| Formula | Symmetry | Case | Theory | Remark | Result |
|---|---|---|---|---|---|
| dissociation of adsorbed SiH2Cl2 into adsorbed SiH2Cl and adsorbed Cl on the Si-terminated (011) surface of PtSi (b < a < c setting) precovered with 17.7 Pt per nm² | - | A = 1.58 nm² | RPBE//rev-vdW-DF2 | the path may rise further; only an estimate, as no saddle converged; further bonds break past the saddle | E_TS − E(gas-phase reactant) 0.37 eV |
| β-Ga2O3 | C2/m | C on O's site next to Zr on Ga's site, charge -1, on the Ga site with 6 O at 1.94 to 2.08 Å and the O site with 4 Ga at 1.87 to 2.08 Å, atom: Ga with 1 C at 1.93 Å and 5 O at 1.93 to 2.46 Å, 1.9 Å from the defect | HSE06 ΔSCF on r2SCAN geometries | such values missed their lab check, which had only other elements | Ga 2p BE shift referenced to the same crystallographic site in the pristine host -1.11 eV; Ga 2p XPS chemical shift vs. the mean of all gallium sites in the defect-free crystal -1.16 eV |
| dissociation of adsorbed (CH3)2NNH2 into adsorbed N(CH3)2 and NH2 on Ru(0001) with 1.9 cyclopentadienyl (Cp) per nm² already adsorbed | - | A = 1.59 nm² | rev-vdW-DF2 | this method missed its lab check on clean surfaces' barriers; the clean surface's cell may differ in width | difference in gas-referenced transition-state energy between the covered and clean surfaces (covered − clean) 0.56 eV |
| gas-phase abstraction Cu(P(CH3)3)Cp + NH2 → Cu(P(CH2)(CH3)2)Cp + NH3 | - | - | PBE0-D3(BJ)//ωB97X-D3(BJ) | the same calculation in ωB97M-V missed its lab check on activation energies | enthalpic barrier at 298 K from infinitely separated reactants along the doublet reaction path -29.2 kJ/mol |
| a-GaZnO (Ga:Zn = 2:1) | - | O atom (of those within 4 Å) whose 1s level changes most at an O vacancy (charge +2) | r2SCAN meta-GGA | such values missed their lab check; a learned potential made the glass; some sites include a lasting rearrangement of the glass | mean abs(C_Q) of ¹⁷O over 9 sites coordinated by 3 Ga 6.08 MHz; unsigned ¹⁷O QCC (C_Q), avg. of the 3 O(3 Ga, 1 Zn) sites 3.71 MHz; unsigned ¹⁷O QCC (C_Q), avg. of the 3 O(1 Ga, 3 Zn) sites 4.22 MHz |
| ring adsorbate cyclo[CH2CH2CH2CH2CH2] on ScSi(010) (Sc/Si-terminated, c < a < b) | - | - | detailed balance with unit sticking on rev-vdW-DF2 | this method missed its lab check on binding energies | log10 k_des (s⁻¹) at 200 °C 11.3; log10 k_des (s⁻¹) at 300 °C 12.2; log10 k_des (s⁻¹) at 400 °C 12.8 |
| MoF5(ads) → MoF4(ads) + F(ads) on Mo3Si(110) (Si termination, H precoverage 14.8 nm⁻²) | - | A = 1.35 nm² | harmonic transition-state theory on optB88-vdW//rev-vdW-DF2 | the same calculation in rev-vdW-DF2 missed its lab check on clean surfaces' barriers; the layer rearranges into a higher form than its reference, and a lower one may exist; it may split as it lands; may be too fast, as any rise to the separated fragments isn't counted; further bonds break past the saddle | lg(k_fwd/s⁻¹) at 200 °C 8.3; lg(k_fwd/s⁻¹) at 300 °C 9.2; lg(k_fwd/s⁻¹) at 400 °C 9.8 |
| hydroxylated anatase TiO2(001) at a terminal OH coverage of 4.7 nm⁻² | - | Si atom (in ClH2Si; bonded to 2 H and Cl, and to O of the surface) of the adsorbed product of the step O-H* + SiH2Cl2 → O-SiH2Cl* + HCl, at a coverage of 0.78/nm² | r2SCAN ΔSCF on r2SCAN+rVV10 geometries | its lab check passed, but had no case like this; the real surface's full reconstruction is left out; the product may have lower forms | E_B(Si 2p3/2) (adsorbate-free surface E_vac = 0, calibrated to one experimental line) 107.32 eV |